| crystal | symmetry | case | functional | remark | result |
|---|---|---|---|---|---|
| beta-Si3N4 | P63/m | nitrogen vacancy paired with a hydrogen interstitial (V_N–H_i), nitrogen site having 3 silicon neighbours, mean distance 1.74 Å, excess of spin-up over spin-down worth 1 μB at charge -1 and 0 μB at charge -2, charge -2 relaxed to a metastable form | HSE06 | one charge is never the lowest (negative U); such values missed their lab check | relaxation energy in charge state -1, from the equilibrium geometry of charge state -2 1.05 eV; SHR in charge state -1, from the geometry of charge state -2 18; ħω_eff, charge state q = -1, along the -1/-2 configuration coordinate 50 meV; relaxation energy in charge state -2, from the equilibrium geometry of charge state -1 1.11 eV; SHR in charge state -2, from the geometry of charge state -1 18; ħω_eff, charge state q = -2, along the -1/-2 configuration coordinate 54 meV |
| cubic Y2O3 | Ia-3 | yttrium-site bismuth (Bi_Y), 6-coordinate Y site, mean Y–O bond length 2.28 Å, spin-only moments 1 μB (charge -3) and 0 μB (charge -4) | DD-r2SCAN | one charge is never the lowest (negative U); it has rearranged away from the named sites; the same atoms are lower as another defect; such values missed their lab check | relaxation energy in charge state -3, from the equilibrium geometry of charge state -4 1.04 eV; SHR in charge state -3, from the geometry of charge state -4 34; ħω_eff, charge state q = -3, along the -3/-4 configuration coordinate 25 meV; relaxation energy in charge state -4, from the equilibrium geometry of charge state -3 1.14 eV; SHR in charge state -4, from the geometry of charge state -3 37; ħω_eff, charge state q = -4, along the -3/-4 configuration coordinate 25 meV |
| bixbyite In2O3 | - | oxygen-site tellurium (Te_O), spin-polarized, total moment 0 μB at charge state +6 and 1 μB at charge state +5, not the lowest-energy structure but a metastable one at charge state +6 | DD-r2SCAN | it has rearranged away from the named sites; a lower state was found; one charge is never the lowest (negative U); an unsure charge correction; such values missed their lab check | relaxation energy in charge state +6, from the equilibrium geometry of charge state +5 1.65 eV |
| monoclinic HfO2 | - | hafnium-site barium paired with hafnium-site tantalum (Ba_Hf–Ta_Hf), spin state with total moment 1 μB for defect charge -2 and 2 μB for defect charge -3 | r2SCAN | the spin is unsure; the pair isn't bound at some charges; one charge would lose its carrier to a band; from an extrapolated curve; such values missed their lab check | relaxation energy in charge state -3, from the equilibrium geometry of charge state -2 0.62 eV; SHR in charge state -3, from the geometry of charge state -2 14 |
| Ge-I | - | aluminum substitutional paired with an aluminum substitutional (Al_Ge–Al_Ge), spin state with total moment 1 μB for defect charge -1 and 0 μB for defect charge -2 | HISS | the pair isn't bound at some charges; such values missed their lab check | relaxation energy in charge state -1, from the equilibrium geometry of charge state -2 0.18 eV; SHR in charge state -1, from the geometry of charge state -2 9.3; ħω_eff, charge state q = -1, along the -1/-2 configuration coordinate 20 meV; relaxation energy in charge state -2, from the equilibrium geometry of charge state -1 0.22 eV; SHR in charge state -2, from the geometry of charge state -1 9.3; ħω_eff, charge state q = -2, along the -1/-2 configuration coordinate 24 meV |
| hexagonal La2O3 | P-3m1 | C on La's site, net spin 2 μB at charge -3 and 1 μB at charge -4 | HSE06 | the same atoms are lower as another defect; such values missed their lab check | relaxation energy in charge state -3, from the equilibrium geometry of charge state -4 1.04 eV; SHR in charge state -3, from the geometry of charge state -4 37; ħω_eff, charge state q = -3, along the -3/-4 configuration coordinate 23 meV; relaxation energy in charge state -4, from the equilibrium geometry of charge state -3 1.02 eV; SHR in charge state -4, from the geometry of charge state -3 34; ħω_eff, charge state q = -4, along the -3/-4 configuration coordinate 25 meV |
| diamond cubic Si | Fd-3m | S on Si's site | DD-RSH-CAM | unreliable, as a larger cell changes the relaxation energy greatly | Franck-Condon shift dFC for capture of an electron by a center of charge +2 0.08 eV |
| 4H-SiC | P63mc | Cl on C's site next to interstitial H, on the hexagonal site of C, net spin 0 μB at charge 0 and 1 μB at charge -1 | r2SCAN | a lower electronic state was found; depends on the cell's size; such values missed their lab check | relaxation energy in charge state 0, from the equilibrium geometry of charge state -1 0.54 eV; SHR in charge state 0, from the geometry of charge state -1 9.9; ħω_eff, charge state q = 0, along the 0/-1 configuration coordinate 50 meV; relaxation energy in charge state -1, from the equilibrium geometry of charge state 0 0.47 eV; SHR in charge state -1, from the geometry of charge state 0 9.0; ħω_eff, charge state q = -1, along the 0/-1 configuration coordinate 46 meV |